DFT results

Crystal & Symmetry & Case & Functional & Remark & Result & observed \\
\hline
calcium tin sulfide (CaSnS2) & P4/nmm, no. 129 & - & GGA-PBEsol & - & ΔEf -1.3 eV per atom & - \\
AsBa2BiCd & Cmc21, no. 36 & (100) face, slab thickness = 4.7 Å & PBEsol+D3(BJ) & - & E_vac − E_CBM 1.6 eV & - \\
rutile stannic oxide & - & Se_Sn, 1 out of 8 & evGW0@r2SCAN & - & calculated largest energy gap near the Fermi level 3.091 eV; calculated highest occupied to lowest unoccupied eigenvalue gap 3.091 eV & undoped SnO2 (tetragonal, P42/mnm): band gap 3.6 eV \\
W-Mo compound WMo8 & I4/mmm, no. 139 & (101) face, slab thickness = 8.9 Å & EAM (force field) & - & specific surface energy 2.6 J m⁻² & - \\
Ta-Nb compound TaNb2 & I4/mmm, no. 139 & (001) face, slab thickness = 4.9 Å & HISS+SOC & doubtful: it includes the strain energy of another functional's geometry & specific surface energy 2.5 J m⁻² & - \\
potassium silver carbide (KAgC2) & P4/mmm, no. 123 & (110) face, slab thickness = 14.9 Å & HSE & - & specific surface energy 0.1 J m⁻² & - \\
In2Sb4Se4Te5 & - & nanosheet & HSE & - & calculated largest energy gap near the Fermi level 0.759 eV; calculated highest occupied to lowest unoccupied eigenvalue gap 0.759 eV & - \\
ordered Mg0.4Cd0.6S & R3m, no. 160 & - & HSE & - & calculated largest energy gap near the Fermi level 2.691 eV; calculated highest occupied to lowest unoccupied eigenvalue gap 2.691 eV & - \\
silver telluride (Ag3Te) & P63/mmc, no. 194 & - & r2SCAN+SOC & - & V/N 21 A^3/atom & - \\
Al2AsIn4P2Sb3 & Pm, no. 6 & - & GGA-PBEsol & - & strong optical absorption onset E_onset at 10 μm⁻¹ 1.652 eV; optical reflectance for 589 nm light 41.12 %; real refractive index (589 nm) 4.205; Im(ñ) at 589 nm 1.215; real refractive index (193 nm) 0.860; Im(ñ) at 193 nm 2.263 & - \\
AsFrH & C2/m, no. 12 & neutral F_i, relative to the pure elements, supercell of 36 atoms & rSCAN & doubtful: it includes the strain energy of another functional's geometry & ΔEf -3.9 eV & - \\
magnesium aluminum boride (MgAlB4) & P6/mmm, no. 191 & (11-20) face, slab thickness = 6.1 Å & TASK & - & electronic density of states near the Fermi level (within about 0.2 eV) 0.273 states/eV per atom & - \\
Al4CdP4Se & R3m, no. 160 & neutral V_P (site 3 of 4), supercell of 40 atoms & GGA-PBEsol & doubtful: the moment doesn't fit the electron count, so bands are partly filled on this k-mesh & total spin moment ms of the cell 0.778 μB; largest on-site spin moment 0.066 μB & - \\
Zr-Ir-Sn compound ZrIrSn & P-62c, no. 190 & - & SCAN+rVV10 & - & electronic density of states near the Fermi level (within about 0.4 eV) 0.335 states/eV per atom & - \\
SnGe4S4Te & R3m & (11-20) surface, 5.8 Å film & HSE & - & calculated Eg 0.9 eV & - \\
ordered Cd0.4Hg0.2Zn0.4S & Cm, no. 8 & neutral V_Zn (site 1 of 2), supercell of 30 atoms & r2SCAN+rVV10 & doubtful: the moment doesn't fit the electron count, so bands are partly filled on this k-mesh & total spin moment ms of the cell 0.709 μB; largest on-site spin moment 0.088 μB & - \\
spinel MnS4Sc2 & - & neutral V_Sc, relative to the pure elements, supercell of 28 atoms & PET-OMat-S (machine-learned potential) & not the ground state & ΔEf 7.3 eV & - \\
Ti-Nb-Mo compound TiNbMo6 & P4/mmm, no. 123 & neutral Ti_Nb, supercell of 32 atoms & HSE & - & electronic density of states near the Fermi level (within about 0.4 eV) 0.576 states/eV per atom & - \\
Ag2PdO2 & C2/m & neutral Ag vacancy, 35-atom cell & HSE & doubtful: the run may have ended in a false, metastable or unconverged electronic or spin state & calculated highest occupied to lowest unoccupied eigenvalue gap 0.000 eV & - \\
titanium selenide (Ti3Se5) & P-1, no. 2 & I_Se (site 3 of 5), 1 out of 20 & BEEF-vdW & doubtful: it includes the strain energy of another functional's geometry & substitution energy E_sub 0.8 eV & - \\
Ga2InP2Sb & Imm2, no. 44 & (010) face, slab thickness = 8.2 Å & LDA & doubtful: it includes the strain energy of another functional's geometry & specific surface energy 0.7 J m⁻² & - \\
B1 tantalum monocarbide & - & Re_Ta, 1 out of 16 & HSE & doubtful: it includes the strain energy of another functional's geometry & substitution energy E_sub 3.0 eV & - \\
Ti-Rh-Al compound TiRh2Al3 & P4/mmm, no. 123 & (110) face, slab thickness = 4.2 Å & GGA-PBEsol & - & specific surface energy 2.0 J m⁻² & - \\
platinum germanide (Pt8Ge) & I4/mmm, no. 139 & (001) face, slab thickness = 5.9 Å & r²SCAN & - & electronic density of states near the Fermi level (within about 0.2 eV) 1.112 states/eV per atom & - \\